GaP(100) with an Al(100) overlayer, lattice match 3 was studied in r²SCAN+rVV10 with HSE06 band edges (remark: this method failed a lab check: a barrier's change between two metals on one substrate), where its electron barrier equals 1.22 eV and its hole barrier equals 0.997 eV. In experiments on Al on GaP, the Schottky barrier for electrons is 1.05 eV (300 K, n-type) and the Schottky barrier for holes is 1.17 eV (Fermi level above valence maximum at interface, from Schottky barrier data).
NaCl(100) with a Nb5Se4(100) overlayer, lattice match 3 was studied in r²SCAN+rVV10 with HSE06 band edges (remark: this method failed a lab check: a barrier's change between two metals on one substrate), where its electron barrier equals 2.51 eV and its hole barrier equals 4.18 eV.
Pbcn V2C(110) on Fm-3m SrS(100) was studied in r²SCAN+rVV10 with HSE06 band edges (remark: this method failed a lab check: a barrier's change between two metals on one substrate), where its electron barrier equals 0.605 eV and its hole barrier equals 2.81 eV.
Fm-3m LaMg3(110) on Fm-3m BaF2(110) was studied in r²SCAN+rVV10 with HSE06 band edges (remark: this method failed a lab check: a barrier's change between two metals on one substrate), where its electron barrier equals 1.38 eV and its hole barrier equals 7.45 eV.
Within r²SCAN+rVV10 with HSE06 band edges, InF3(01-12) with a NbP(101) overlayer (remark: this method failed a lab check: a barrier's change between two metals on one substrate) is found to have an electron barrier of 0.701 eV and a hole barrier of 5.74 eV.
Within r²SCAN+rVV10 with HSE06 band edges, monolayer phosphorene on VSe2 (remark: this method failed a lab check: a barrier's change between two contacts, against spectra) is found to have an electron barrier of 1.18 eV and a hole barrier of 0.336 eV.
PdIn on AlGaAs2(110) was studied in r²SCAN with HSE06 band edges (remark: this method failed a lab check: a barrier's change between two contacts on one III–V crystal; this method failed a lab check: a barrier's change between two nitrides or other such compounds on Si or Ge), where its electron barrier equals 1.01 eV and its hole barrier equals 0.732 eV.
MgI2(0001) with a TaS2(0001) overlayer was studied in r²SCAN+rVV10 with HSE06 band edges (remark: this method failed a lab check: a barrier's change between two metals on one substrate), where its electron barrier equals 3.23 eV and its hole barrier equals 0.909 eV.
Within r²SCAN+rVV10 with HSE06 band edges, InF3(01-12) with an In(101) overlayer (remark: this method failed a lab check: a barrier's change between two metals on one substrate) is found to have an electron barrier of 0.777 eV and a hole barrier of 5.66 eV.
MgO2H2(0001) with a hexagonal Co(0001) overlayer was studied in r²SCAN+rVV10 with HSE06 band edges (remark: this method failed a lab check: a barrier's change between two metals on one substrate), where its electron barrier equals 5.20 eV and its hole barrier equals 1.34 eV.
Within r²SCAN+rVV10 with HSE06 band edges, CaS(100) with a Zr(0001) overlayer (remark: this method failed a lab check: a barrier's change between two metals on one substrate) is found to have an electron barrier of 0.636 eV and a hole barrier of 2.76 eV.
BaSe(100) with a Nb21S8(100) overlayer was studied in r²SCAN+rVV10 with HSE06 band edges (remark: this method failed a lab check: a barrier's change between two metals on one substrate), where its electron barrier equals 0.0970 eV and its hole barrier equals 2.57 eV.
Within r²SCAN with HSE06 band edges, an Y3Si5/Ge(111) Schottky junction is found to have an electron barrier of 0.108 eV and a hole barrier of 0.545 eV.
Within r²SCAN with HSE06 band edges, a CoSi/InAs(110) Schottky junction (remark: this method failed a lab check: a barrier's change between two contacts on one III–V crystal; this method failed a lab check: a barrier's change between two nitrides or other such compounds on Si or Ge) is found to have an electron barrier of -0.491 eV and a hole barrier of 0.741 eV.
Within r²SCAN+rVV10 with HSE06 band edges, t-ZrO2(101) with a Pt(111) overlayer (remark: this method failed a lab check: a barrier's change between two metals on one substrate) is found to have an electron barrier of 2.63 eV and a hole barrier of 3.07 eV.
Within r²SCAN+rVV10 with HSE06 band edges, I4/mcm W5Si3(100) on 4H SiC(10-10) (remark: this method failed a lab check: a barrier's change between two metals on one substrate) is found to have an electron barrier of 1.54 eV and a hole barrier of 1.61 eV.
Within r²SCAN with HSE06 band edges, a Gd3Si5/InGaP2(110) Schottky junction (remark: this method failed a lab check: a barrier's change between two contacts on one III–V crystal; this method failed a lab check: a barrier's change between two nitrides or other such compounds on Si or Ge; 4f levels left out) is found to have an electron barrier of 0.626 eV and a hole barrier of 1.11 eV.
an AlBO3/GaN stack was studied in r²SCAN with hybrid band edges (remark: a learned potential made the glass; this method failed a lab check: barrier for electrons), where its electron barrier equals 3.59 eV.
Within r²SCAN+rVV10 with HSE06 band edges, KMgF3(100) with a BaMoO3(100) overlayer (remark: this method failed a lab check: a barrier's change between two metals on one substrate) is found to have an electron barrier of 2.49 eV and a hole barrier of 7.31 eV.
BaSnO3(110) with a Sc5Si3(10-10) overlayer was studied in r²SCAN+rVV10 with HSE06 band edges (remark: this method failed a lab check: a barrier's change between two metals on one substrate), where its electron barrier equals -0.627 eV and its hole barrier equals 3.21 eV.
Within r²SCAN+rVV10 with HSE06 band edges, Pbcn W2C(111) on P21/c ZrO2(111) (remark: this method failed a lab check: a barrier's change between two metals on one substrate) is found to have an electron barrier of 1.03 eV and a hole barrier of 4.17 eV.
Cu(001) in contact with TiO2-terminated BaTiO3(001) was studied in r²SCAN+rVV10 with HSE06 band edges, where its electron barrier equals 0.00292 eV.
In on Cd2SeTe(110) was studied in r²SCAN with HSE06 band edges (remark: this method failed a lab check: a barrier's change between two contacts on one III–V crystal; this method failed a lab check: a barrier's change between two nitrides or other such compounds on Si or Ge), where its electron barrier equals -0.104 eV and its hole barrier equals 1.20 eV.
Within r²SCAN+rVV10 with HSE06 band edges, rhombohedral Ga2O3(0001) with a LiZn(111) overlayer (remark: this method failed a lab check: a barrier's change between two metals on one substrate) is found to have an electron barrier of 1.22 eV and a hole barrier of 3.41 eV.
Within r²SCAN+rVV10 with HSE06 band edges, ZrCl2(0001) with a NbSe2(0001) overlayer (remark: this method failed a lab check: a barrier's change between two metals on one substrate) is found to have an electron barrier of 1.19 eV and a hole barrier of 0.180 eV.
Within r²SCAN+rVV10 with HSE06 band edges, Re(0001) in contact with SnO2(110) is found to have an electron barrier of -0.143 eV.
Ta(110) in contact with Sr-terminated SrZrO3(101) was studied in r²SCAN+rVV10 with HSE06 band edges, where its electron barrier equals 0.634 eV.
SrTiO3(110) with a Co2MnGe(110) overlayer was studied in r²SCAN+rVV10 with HSE06 band edges (remark: this method failed a lab check: a barrier's change between two metals on one substrate), where its electron barrier equals 0.191 eV and its hole barrier equals 3.14 eV.
a Ni2Si/BeTe(110) Schottky junction was studied in r²SCAN with HSE06 band edges (remark: this method failed a lab check: a barrier's change between two contacts on one III–V crystal; this method failed a lab check: a barrier's change between two nitrides or other such compounds on Si or Ge), where its electron barrier equals 1.73 eV and its hole barrier equals 0.675 eV.
Within r²SCAN+rVV10 with HSE06 band edges, SiC2N4(110) with a Co2MnSi(110) overlayer (remark: this method failed a lab check: a barrier's change between two metals on one substrate) is found to have an electron barrier of 2.57 eV and a hole barrier of 2.99 eV.
Within r²SCAN+rVV10 with HSE06 band edges, TiN(001) on CaF2(110) (fluorite structure) is found to have an electron barrier of 2.50 eV.
a BaGe6/Si(110) Schottky junction was studied in r²SCAN with HSE06 band edges, where its electron barrier equals 0.705 eV and its hole barrier equals 0.414 eV.